DFT results

CCSD(T)//PBE0-D3(BJ) run on gas-phase reaction Te(SiMe3)2 + H2O → Te(SiMe3)(OH) + SiHMe3 (remark: not checked against measurements) finished: ΔH_298K for the reaction = 145.8 kJ/mol
transition-state theory on HSE06-D3(BJ)//r2SCAN+rVV10 run on bare (101) face of anatase-phase TiO2, reaction Hf(NMe2)3* → Hf(NMe2)2* + NMe2* (further dissociation; following Hf(NMe2)4 → Hf(NMe2)3* + NMe2*; the grafted Hf is bonded to three O of the surface), 1.16 nm² surface cell (remark: not checked against measurements) finished: common logarithm of the reaction rate constant over the barrier (s⁻¹) at T = 100 °C = -22.0, common logarithm of the reaction rate constant over the barrier (s⁻¹) at T = 200 °C = -14.6, common logarithm of the reaction rate constant over the barrier (s⁻¹) at T = 300 °C = -9.8, common logarithm of the reaction rate constant over the barrier (s⁻¹) at T = 400 °C = -6.4
RPBE run on coincidence interface of tetragonal MoSi2(110) with β-Si3N4(0001), domain-matched at 3:1 surface unit cells, 29.9° twist, Si3N4 carrying strains of 3.1% and 2.8% (remark: not checked against measurements; an idealized interface; a lower structure may exist; its electronic or magnetic state is unsure) finished: work of cleavage in MoSi2, interfacial layer retained at the interface = 3.13 J/m^2
RPBE//rev-vdW-DF2 run on BO adsorbed at the Si-terminated (011) face of MnP-structured RhSi, with axes b < a < c (remark: the same calculation in rev-vdW-DF2 missed its lab check) finished: energy of formation from BH3(g), H2O(g) and H2(g) = -1.60 eV
rev-vdW-DF2//r2SCAN+rVV10 run on bare cobalt(0001), reaction AlMe3 → AlMe2* + Me* (AlMe3 = trimethylaluminium), 0.84 nm² supercell (remark: not checked against measurements) finished: reaction energy with the products still adsorbed, referenced to the separated reactants = -1.63 eV
DD-PBE0 run on nitrogen substituting for oxygen in amorphous In2O3, in place of an O atom that had three In nearest neighbors at 2.02, 2.10 and 2.16 Å (remark: a learned potential made the glass; not checked against measurements, and a related check on crystals missed; a single hole may be bound too weakly; one site in one model) finished: donor ionization energy (+/0) = 0.76 eV, charge-state transition level (0/-) under the CBM = 0.16 eV, charge-state transition level (+/0) referenced to the VBM = 1.99 eV, acceptor ionization energy (0/-) = 2.60 eV
DFT (LDA) run on rutile TiO2 with 2 La for Ti and 1 O vacancy in 8 formula units, lowest arrangement found, (001) film at 0% biaxial strain, space group P1, the ideal rutile cell's axes a ≤ b, single domain at 0 K and fixed strain (remark: the same calculation in r2SCAN+rVV10 missed its lab check; the rutile cell is partly reconstructed; r2SCAN+rVV10 missed a lab check of how strain shifts anatase's soft mode; undoped rutile TiO2 comes out much too soft) finished: induced out-of-plane polarisation at a field of 1 MV/cm, in the softer sense = 2.13 μC/cm², stored energy density at an out-of-plane field of 1 MV/cm in the softer direction = 1.07 J/cm³
r2SCAN+rVV10//rev-vdW-DF2 run on N2H4 adsorbed on the (0001) face of ruthenium already covered with 1.3 cyclopentadienyl ligands per square nanometer, surface cell area 1.59 nm² (remark: the same calculation in rev-vdW-DF2 missed its lab check on clean surfaces; the clean surface's cell may differ in width) finished: change in adsorbate binding energy from the clean surface (positive = weakened, negative = strengthened) = 0.33 eV
PBEsol ΔSCF on r2SCAN geometries run on cubic boron arsenide [F-43m, #216], Si(As), charge -1, atom: Si with 4 B at 2.03 Å, part of the defect (remark: such values missed their lab check; the frozen core may make Si's shifts 10 to 20% too large) finished: ΔEB(Si 2p) relative to Si_B (q = +1) = -2.50 eV
DFT-HSE06 run on monoclinic hafnium oxide [P21/c, #14], Ni(Hf), charge 0, spin 1, about C1 symmetry, nucleus: O with 1 Ni at 2.08 Å and 3 Hf at 2.09 to 2.20 Å, 2.08 Å from the atom with the most spin (remark: the ground state is unsure) finished: l = 1 component of the spin population in the atom's PAW sphere = 0.057 electrons
RPBE//PBE0-D3(BJ) run on gas-phase reaction Hhfac → hfac + H, Hhfac: hexafluoroacetylacetone (enol), hfac: hexafluoroacetylacetonate (remark: not checked against measurements) finished: ΔH_298K of reaction = 389.9 kJ/mol
r2SCAN+rVV10 run on borosilicate glass with a 4:15 molar ratio of boron to silicon (model composition Si30B8O72), reaction Si-O + H2O → Si-OH + H-O of one molecule with one Si-O bond, reacted configuration for one typical 1.63 Å bond, starting first shell of attacked Si: 4 O, of departing O: 2 Si, starting angle at O 140° (remark: the glass is a bond-switching model) finished: Si–O distance (attacked atom to leaving atom) = 3.77 Å, separation between the Si under attack and the incoming molecule's O = 1.61 Å, interatomic distance between the reacting molecule's O and the migrating H = 3.16 Å, distance between the leaving-group oxygen and the transferring hydrogen = 0.97 Å
ωB97X-D3(BJ) run on gaseous IrH(CO)4⁺, doublet, cation of: tetracarbonylhydridoiridium finished: lowest Hirshfeld ligand spin population ρs(CO) = 0.05, maximum Hirshfeld spin population on a single CO ligand = 0.09
r2SCAN+rVV10 run on one Li atom on free-standing nanoporous graphene with a pore made by removing one carbon hexagon, its 6 rim atoms replaced by O (remark: not checked against measurements; the atom falls into the opening, which then holds it; leaving the opening costs more) finished: energy barrier for passing through the monolayer from the landing site = 0.00 eV
transition-state theory on r2SCAN+rVV10 run on bare W(110), reaction MoOF4 → MoOF3* + F* at a full inhibitor layer of acetylacetone (enol) (bound by Hacac → C5H7O2* + ½ H2; 2.7 per nm²), 1.48 nm² cell, gas at 10 Pa (remark: not checked against measurements; other bonds change too; the adsorbed precursor is ionized, so this holds only at about one per cell; the product can fall back, so it assumes a further step that takes 1 s; with estimated vibrations) finished: common logarithm of the net per-site reaction rate in s⁻¹ at 250 °C, competition from other reactions ignored = 4.2, common logarithm of the net per-site reaction rate in s⁻¹ at 400 °C, competition from other reactions ignored = 4.0, common logarithm of the net per-site reaction rate in s⁻¹ at 550 °C, competition from other reactions ignored = 1.3
ωB97M-V/SMD//B3LYP-D4 run on the aqueous cleavage of the Si-O bond of Si(NHSiH3)(OSiH3)(OH)-OSiH3 (a cluster model of silicon oxynitride) by water (helped by H3PO4), 3 further explicit waters, etchant at 1 mol/L, associative path (remark: this method missed its lab check) finished: Gibbs energy of activation at 25 °C taken as the largest increase from the reactants or any preceding minimum = 79.0 kJ/mol, log10(k_Eyring/s⁻¹) per bond at 25 °C with 1 mol/L etchant = -1.1, log_10 of the per-bond second-order Eyring rate constant (M⁻¹ s⁻¹) at 25 °C in the dilute limit = -1.1
DFT-HSE06 run on Y–Ti co-doped polar o-phase Hf0.5Zr0.5O2 (Pca2_1) with Y on 12.5% and Ti on 6.25% of cation sites, compensated by vacancies on 3.12% of O sites, σ = 0, single SQS configuration, Hf13Zr13Y4Ti2O62 (remark: not checked against measurements; the polar phase is strongly distorted) finished: calculated bandgap energy (counting any defect levels) = 4.67 eV
r2SCAN+rVV10 run on uncovered, distorted (100) face of TaN in its cubic phase, N atom (bonded to 2 C, and to Ta of the surface) of intact adsorbed pyridine, areal coverage of 0.65 per square nanometer (remark: the thin slab distorts; the surface is metastable, as it has a lower form) finished: r(N-C) = 1.41 Å, N–Ta bond length to the surface = 2.14 Å, height along the surface normal, measured from the adsorbate-free slab's topmost heavy atom = 1.5 Å
r2SCAN+rVV10//rev-vdW-DF2 run on HCOOH + I → HCOO + HI reaction with all species adsorbed on Mo(111) (remark: not checked against measurements) finished: energy change of the surface reaction, each species adsorbed on its own = 1.49 eV
RPBE on r2SCAN geometries run on a vacancy of Ti in amorphous TiSi, mean over sites (remark: not checked against measurements; a learned potential made the glass; sites were chosen for an easy hop of the host's atom) finished: Ti–vacancy exchange barrier for a neighbouring Ti atom = 0.83 eV
ωB97X-D3(BJ) run on gaseous GaMe3(AsH3)⁺, doublet, cation of: (arsine)trimethylgallium finished: shortest central atom–ligand distance d(Ga–C) = 1.943 Å, maximum centre-to-ligand Ga–C distance = 2.404 Å, internuclear separation R(Ga–As) = 2.585 Å, θ_min(As–Ga–C) = 95 °, θ_max(As–Ga–C) = 105 °, narrowest C–Ga–C angle = 99 °
DFT-r2SCAN run on layered hexagonal (held flat) AlN with Sc on 41.7% of the cation sites, with the dopants filling whole columns along c, stress-free, Al28Sc20N48 cell finished: a = 3.455 Å, c = 4.359 Å
DFT-r2SCAN run on amorphous oxide with a metal composition of In:Ga:Zn = 1:2:1, 12 O atoms (those within 4 Å of the defect) at an O vacancy (charge +2; the missing O was bonded to 2 In and 1 Ga; nearest metals Ga at 2.0 Å, In at 2.0 Å, In at 2.9 Å, In at 3.4 Å and Ga at 3.5 Å) (remark: not checked against measurements; a learned potential made the glass; includes a lasting rearrangement of the glass; without the cell's charged background, about 0.2 eV higher per unit of positive charge) finished: average initial-state O 1s core-level binding energy shift relative to the same atoms in the defect-free structure = 0.14 eV
DFT-r2SCAN run on Hg substituting for Al at the Σ7 (321)[-111] symmetric tilt grain boundary in fcc Al, boundary decorated with one Hg atom per 0.30 nm², elongated along its normal at 0 K with the cross-section held fixed, bicrystal cell of 52 sites, smallest width 4.9 Å, interboundary distance 14 Å, strain computed from the undecorated bicrystal's length (remark: not fully relaxed) finished: radius of the largest empty sphere between nuclei at 18% strain = 3.0 Å, largest lateral slip between neighbouring atoms (at 18% strain) = 2.3 Å